DFT results

When the Cd_Mg defect in ordered Mg0.5Zn0.5Se (P-4m2, no. 115) (ordered alloy) is calculated with r2SCAN+rVV10, the distance from the Cd atom to its nearest neighbour, Se (charge 0) is 2.64 Å and the displacement of the Cd atom from the lattice site (charge 0) is 0.01 Å.

When the reaction SiH3Cl* → SiH3* + Cl* on Ru/Si-terminated CsCl-type RuSi(110) precovered with 6.2 CO per nm² (0.97 nm² cell) is calculated with harmonic transition-state theory on RPBE//rev-vdW-DF2 (remark: the surface itself rearranges), the log10 of the backward rate constant in s⁻¹ (300 °C, per site at unit coverages) is 4.8.

When a single interstitial Sb atom in a-La2O3 (charge +3, Fermi level at the gap centre, ⟨lowest-energy site⟩ averaged over the simulation cells) is calculated with PBEsol on r2SCAN geometries (remark: not checked against measurements; a learned potential made the glass; the glass settled further in some cells; this method may prefer other sites), the solution energy (against bulk Sb) is -0.62 eV and the solution energy (against a free Sb atom) is -3.72 eV.

When the band of the antisymmetric W-F stretch of F bonded to W (the higher in wavenumber of 2 such; 2 modes per cell) at the reacting site after the step O-WF5* + H2O → O-WF4(OH)* + HF (earlier: WF6 binds at O-H and loses F as HF) on a-InGaZnO4 with 6.9 surface OH sites per nm² (lateral cell size 1.2 nm²) is calculated with r2SCAN+rVV10 (remark: such values missed their lab check in r2SCAN+rVV10; one small patch, and a learned potential made the glass; the product may have lower forms; less sure, as it couples to atoms that were held), the harmonic wavenumber of the band's lowest mode is 549 cm-1, the harmonic wavenumber of the band's highest mode is 578 cm-1, the harmonic wavenumber (as seen by a field normal to the surface) is 553 cm-1 and the harmonic wavenumber (as seen by a field parallel to the surface) is 573 cm-1.

When vanadium (V, which isn't a vacancy) on Si's site next to interstitial H in 4H-SiC (P63mc) (on the quasi-cubic site of Si, net spin 0 μB at charge +2 and 1 μB at charge +1) is calculated with HISS (remark: such values missed their lab check), the relaxation energy (charge +2, from the geometry of charge +1) is 0.54 eV, the Huang Rhys factor (charge +2, from the geometry of charge +1) is 9.8, the effective phonon energy (charge +2, along the +2/+1 configuration coordinate) is 50 meV, the relaxation energy (charge +1, from the geometry of charge +2) is 0.50 eV, the Huang Rhys factor (charge +1, from the geometry of charge +2) is 9.9 and the effective phonon energy (charge +1, along the +2/+1 configuration coordinate) is 45 meV.

When a shorted PbTiO3-based FeCAP (P4mm phase, (001) orientation) with Cr(001) electrodes (16 cation planes thick, ending in TiO2 below and PbO above, bcc Cr strained to fit the film, abrupt single-domain model, polarized away from the top interface, planes counted from the interface that the polarization points away from) is calculated with r2SCAN+rVV10 (remark: not checked against measurements), the density of states at the Fermi level in cation plane 7 is 0.0027 per eV per cation, the density of states at the Fermi level in cation plane 8 is 0.23 per eV per cation, the density of states at the Fermi level in cation plane 9 is 0.0030 per eV per cation, the density of states at the Fermi level in cation plane 10 is 0.29 per eV per cation, the density of states at the Fermi level in cation plane 11 is 0.0043 per eV per cation and the density of states at the Fermi level in cation plane 12 is 0.43 per eV per cation.

When Bi at the coincidence interface of Mo(110) with N-terminated TiN(111) (one solute atom per 0.98 nm², matched at 14:13 surface cells, rotated by 0.8°, TiN strained by 0.2% and -2.7%) is calculated with RPBE (remark: not checked against measurements; an idealized interface, with no sites tried inside the TiN), the segregation energy from a substitutional site in bulk Mo (negative if bound) (most stable site) is -0.60 eV.

We ran r2SCAN on an O atom (bonded to 3 Ga; 2.79 Å from the defect) at an O vacancy (charge +2; the missing O was bonded to 4 Ga; nearest metals Ga at 2.2 Å, Ga at 2.3 Å, Ga at 3.1 Å, Ga at 3.1 Å and Ga at 3.1 Å) in amorphous InGaO_x (In/Ga = 1/5) (remark: such values missed their lab check; a learned potential made the glass; includes a lasting rearrangement of the glass) and found that its quadrupole coupling C_Q of ¹⁷O is 6.71 MHz and its field-gradient asymmetry η is 0.31.

When CH3CH2OH adsorbed on Ru(0001) with a precoverage of 5.9 CH3 nm⁻² (simulation cell of 1.02 nm² in the surface plane) is calculated with rev-vdW-DF2, the net Bader charge on the adsorbate is -0.02 e, the work function change on adsorption is -0.14 eV and the highest harmonic wavenumber of the adsorbate is 3381 cm-1.

We ran r2SCAN on a Ga atom (bonded to 5 O; 3.72 Å from the defect) at an O vacancy with one H 2.3 Å away (charge -1; as H on metal; the missing O was bonded to 3 Ga; the metals nearest to the vacant site are Ga at 1.0 Å, Ga at 1.7 Å, Ga at 3.0 Å, Ga at 3.5 Å and Ga at 3.6 Å) in amorphous Ga2O3 (remark: such values missed their lab check; a learned potential made the glass; metals trap two of the electrons; includes a lasting rearrangement of the glass; the sign means little, as η is near 1) and found that its quadrupole coupling C_Q of ⁷¹Ga is -14.6 MHz and its field-gradient asymmetry η is 0.99.

When the B_Si-Ni_i complex in c-Si (charge state 0, total spin 1/2, point group approx. Cs) is calculated with PBEsol on HSE06 geometries (remark: another electronic state than HSE06's), the net spin on all the B atoms is 0.01 electrons, the net spin on all the Ni atoms is 0.07 electrons and the net spin on all the Si atoms is 0.91 electrons.

We ran r2SCAN+rVV10 on strontium- and tungsten-codoped HfO2, space group Pbcn (No. 60), cation-site fractions 6.25% Sr and 6.25% W (fully relaxed, single Hf28Sr2W2O64 SQS) (remark: not checked against measurements) and found that its energy relative to the polar Pca21 phase is 33.9 meV per formula unit.

When an In atom (with a share of the trapped electrons; neighbours O at 2.08, 2.20, 2.24 and 2.25 Å; nearest metal Zn at 2.71 Å; 2.08 Å from the defect) at an O vacancy (charge 0; the missing O was bonded to 3 In and 1 Zn; nearest metals Zn at 1.6 Å, In at 2.1 Å, In at 2.3 Å, In at 2.8 Å and In at 2.9 Å) in amorphous In-Ga-Zn-O (In:Ga:Zn = 5:1:6) is calculated with r2SCAN (remark: a learned potential made the glass), the gain of s electrons in the atom's sphere (relative to the same atom without the defect) is 0.09.

We ran r2SCAN on an O atom (bonded to 1 In and 3 Zn; 3.96 Å from the defect) at an O vacancy holding one H (charge -1; as H on metal; the missing O was bonded to 1 In and 3 Zn; nearest metals Zn at 1.9 Å, Zn at 2.0 Å, Zn at 2.1 Å, In at 2.6 Å and Zn at 3.1 Å) in amorphous InZnO_x (In/Zn = 1/5) (remark: such values missed their lab check; a learned potential made the glass; metals trap two of the electrons, and in HSE06 such forms are almost never as stable as charge +1) and found that its quadrupole coupling C_Q of ¹⁷O is 1.72 MHz and its field-gradient asymmetry η is 0.41.

We ran RPBE on a regular Si-N bond near the interface of nitrided SiO2 on the polar faces of 4H-SiC (0.3 Å into the amorphous SiO2 from interface 1, the Si face, (0001), of 4H-SiC against nitrided SiO2, total charge 0, reaction: among the atoms of Si-N + HCl, a step that breaks Si-C and Cl-H and forms Si-Cl, Si-C and N-H) (remark: one path at one site in one model; the reactants have a lower arrangement; not checked against measurements) and found that its energy of the initial state relative to the neutral site alone and HCl in the gas is 2.93 eV.

When AlP (F-43m, no. 216) ((111)[11-2] shear loading, all other σij = 0) is calculated with r2SCAN (remark: on a k-mesh that may miss the band edges), the computed band gap (at 38.5% shear strain) is 0.00 eV, the computed band gap (at 42% shear strain) is 0.00 eV, the computed band gap (at 45.5% shear strain) is 0.00 eV and the computed band gap (at 49% shear strain) is 0.00 eV.

When SiH3CH3 on Si-terminated Mo3Si(110) with 11.1 C atoms per nm² preadsorbed (simulation cell of 1.35 nm² in the surface plane) is calculated with rev-vdW-DF2 (remark: the surface itself rearranges; the layer rearranges into a lower form than its reference; an adsorbed state may be short-lived; it may split as it lands; the layer has a lower arrangement that the search missed; may include a further rebuilding of the surface), the net Bader charge on the adsorbate is 0.02 e, the work function change on adsorption is -0.37 eV and the highest harmonic wavenumber of the adsorbate is 3025 cm-1.

We ran HSE06//r2SCAN+rVV10 on tetragonal SrTiO3(001) with a SrO top layer, initially bare, after 0.8 HBr per nm² are adsorbed (lateral cell area of 1.21 nm²) and found that its shift of the vacuum level from the unmodified surface (against the potential deep in the slab) is 1.29 eV.

When the sublimation Au2(C10H17N2)2(s) → Au2(C10H17N2)2(g) (C10H17N2 has SMILES CC1(C)CC2CC(C)(C)[N-]C2=N1) (molecular solid, SG Pbca, 4 f.u./cell) is calculated with PBE0-D4//rev-vdW-DF2 (remark: the same calculation in rev-vdW-DF2 missed its lab check on differences between like compounds), the sublimation enthalpy at 298 K is 143.8 kJ/mol.

We ran LAK on r2SCAN geometries on a Zn atom (bonded to 4 O; 2.43 Å from the defect) at interstitial H (charge -1; as a hydroxyl; nearest metals Zn at 2.4 Å, In at 2.5 Å, Zn at 2.7 Å, In at 2.9 Å and In at 3.0 Å) in amorphous In-Ga-Zn-O (In:Ga:Zn = 2:1:2) (remark: such values missed their lab check; a learned potential made the glass; it may ionize in a larger cell; metals trap two of the electrons, and in HSE06 such forms are almost never as stable as charge +1) and found that its quadrupole coupling C_Q of ⁶⁷Zn is -27.2 MHz.

When the dissociation of adsorbed Si3H8 into adsorbed SiH3SiHSiH3 and H on the Cl-covered, Si-terminated NbSi2(10-12) surface (9.1 Cl nm⁻²) (simulation cell of 1.53 nm² in the surface plane) is calculated with harmonic transition-state theory on optB88-vdW//rev-vdW-DF2 (remark: the same calculation in rev-vdW-DF2 missed its lab check on clean surfaces' barriers; the surface itself rearranges; an adsorbed state may be short-lived; it may split as it lands; the layer has a lower arrangement that the search missed; the barrier may be too high, as the path starts above the reactants' lowest state; the layer rearranges into a higher form than its reference, and a lower one may exist; the search may have missed a lower arrangement of the layer; may include a further rebuilding of the surface), the log10 of the forward rate constant in s⁻¹ (200 °C) is -13.5, the log10 of the forward rate constant in s⁻¹ (300 °C) is -9.1 and the log10 of the forward rate constant in s⁻¹ (400 °C) is -6.1.

We ran ωB97M-V/SMD//B3LYP-D4 on the fourth transition state in the aqueous cleavage of the Si-O bond of Si(OH)F2-OSiH3 (a cluster model of SiO2) by acid hydrolysis with H3O⁺ (4 further explicit waters, etchant at 1 mol/L, associative path; at this point: Si-O breaks) and found that its Si-O Wiberg bond order (bond to the leaving group) is 0.23, its intrinsic atomic orbital charge on the central Si is 2.01 e and its intrinsic atomic orbital charge on the leaving O is -0.87 e.

When Si–Si bond oxidation in SiH2(SiH3)-SiH3 (Si cluster model) by aqueous HO2⁻ (microsolvated by 2 additional H2O, c(etchant) = 1 mol/L, oxidation in multiple steps) is calculated with ωB97M-V/SMD//B3LYP-D4 (remark: this method missed its lab check), the Gibbs energy of the reactant complex relative to the separated reactants (25 °C) is 29.5 kJ/mol, the Gibbs energy of the intermediate relative to the separated reactants (with the bond whole, 25 °C) is 24.2 kJ/mol, the Gibbs energy of the second transition state relative to the separated reactants (Si-O forms, Si-Si breaks, O-O breaks and H transfer, 25 °C) is 57.7 kJ/mol and the Gibbs energy of the product complex relative to the separated reactants (25 °C) is -492.1 kJ/mol.

When a single Ga atom adsorbed on monolayer 1T-HfS2 is calculated with rev-vdW-DF2 (remark: the same calculation in r2SCAN+rVV10 missed its lab check on barriers), the hopping diffusion barrier in the easiest direction is 0.114 eV.

When the Sc_Mg-V_Mg complex in MgO (Fm-3m, no. 225) (charge 0, spin 1/2, about Cs symmetry, nucleus: Sc with 6 O at 2.03 to 2.18 Å, part of the defect, 4.59 Å from the atom with the most spin) is calculated with HSE06 (remark: transition-metal guests' couplings missed their lab check; HSE06, which gave the structure, may spread the hole too far), the principal ⁴⁵Sc hyperfine value (smallest in size) is 0.18 MHz, the principal ⁴⁵Sc hyperfine value (middle in size) is -0.33 MHz, the principal ⁴⁵Sc hyperfine value (largest in size) is -0.43 MHz and the core-polarization part of the isotropic ⁴⁵Sc hyperfine coupling is 0.04 MHz.

We ran RPBE//rev-vdW-DF2 on the surface reaction CH3CH2I(ad) → CH3CHI(ad) + H(ad) on ethylbenzene-modified Mo(110) (1.7 molecules nm⁻²) (1.75 nm² cell, PhEt: ethylbenzene) (remark: an adsorbed state may be short-lived; the barrier may be far too high, as the path may not begin at the reactant's lowest pose; the layer rearranges into a higher form than its reference, and a lower one may exist; the search may have missed a lower arrangement of the layer; the path may rise further; only an estimate, as no saddle converged; further bonds break past the saddle; the top lies below the separated reactants or products) and found that its reverse activation barrier from the separately adsorbed products is -1.21 eV.

When an N atom (in C4H12N2Sb; bonded to 2 C and Sb, and to Hf of the surface; one of 2 alike) of the adsorbed product of the step O-H* + Sb(NMe2)3 → O-Sb(NMe2)2* + HNMe2 on hydroxylated (-111) face of monoclinic-phase HfO2 bearing 2.3 terminal and 2.3 bridging OH groups per square nanometer (at a coverage of 0.76/nm²) is calculated with r2SCAN ΔSCF on r2SCAN+rVV10 geometries (remark: not checked against measurements; the product may have lower forms; less sure, as electrons probably drifted into a level that the hole pulls down), the core-level N 1s binding-energy shift (relative to N bonded to 2 C and Sb in gaseous Sb(NMe2)3) is 0.54 eV and the final-state (screening) part of the N 1s shift (relative to N bonded to 2 C and Sb in gaseous Sb(NMe2)3) is -1.14 eV.

We ran r2SCAN ΔSCF on the Au_Zr defect in monoclinic ZrO2 (P2_1/c, no. 14) (charge -3, atom: Zr with 7 O at 1.97 to 2.39 Å and 1 Au at 2.84 Å, 2.8 Å from the defect) (remark: such values missed their lab check, which had only other elements) and found that its core-level Zr 3d binding-energy shift (relative to the perfect crystal) is -0.67 eV, its initial-state part of the Zr 3d shift (relative to the perfect crystal) is -0.53 eV and its final-state (screening) part of the Zr 3d shift (relative to the perfect crystal) is -0.14 eV.

We ran r2SCAN on HSE06 geometries on the Cd_Al defect in alpha-Al2O3 (charge 0, spin 1/2, about C1 symmetry, nucleus: O with 3 Al at 1.82 to 1.95 Å and 1 Cd at 2.23 Å, 2.67 Å from the atom with the most spin) (remark: in a test radical the isotropic part was over 25% off the all-electron value) and found that its isotropic ¹⁷O hyperfine coupling a is -5.77 MHz and its axial ¹⁷O hyperfine coupling b (A∥ = a + 2b) is -9.53 MHz.

When an In atom (bonded to 6 O; to 5 O without the defect; 3.81 Å from the defect) at an O vacancy with one H 3.6 Å away (charge -1; as H on metal; the missing O was bonded to 1 In, 2 Ga and 1 Zn; the metals nearest to the vacant site are Ga at 1.3 Å, In at 1.7 Å, Zn at 2.7 Å, Ga at 3.1 Å and Zn at 3.3 Å) in amorphous In-Ga-Zn-O (In:Ga:Zn = 2:1:3) is calculated with r2SCAN (remark: such values missed their lab check, which had only other elements; a learned potential made the glass; metals trap two of the electrons, and in HSE06 such forms are almost never as stable as charge +1), the quadrupole coupling C_Q of ¹¹⁵In is 171 MHz and the field-gradient asymmetry η is 0.86.

We ran r2SCAN+rVV10 + harmonic transition-state theory on rescaled r2SCAN geometries and vibrations on I hopping between interstitial positions in NiSi (Pnma, no. 62) (I on the Si site with that Si atom displaced, slowest direction, along [001]) (remark: not checked against measurements; the lowest interstitial has a host atom off its site, which may take a high barrier to reach; the small cell strains the interstitial, raising its energy; the small cell strains the saddle, raising its energy; one saddle of the network is mostly a move of host atoms, with an assumed prefactor; most of the impurity would be trapped at vacancies, so a measured diffusivity would be lower) and found that its log10 of the diffusivity in m²/s (100 °C) is -39.6, its log10 of the diffusivity in m²/s (400 °C) is -24.9, its log10 of the diffusivity in m²/s (800 °C) is -18.1, its activation energy of diffusion (Arrhenius slope at 400 °C) is 2.43 eV and its log10 of the diffusion prefactor D0 in m²/s (400 °C) is -6.7.

We ran r2SCAN+rVV10//rev-vdW-DF2 on the surface reaction cyclo[CCCH2CHCCCHCH](a) → CCH2CHCCCHCHC(a) on the Ir(100) facet (remark: the same calculation in rev-vdW-DF2 missed its lab check) and found that its activation barrier from the adsorbed reactant is 1.35 eV.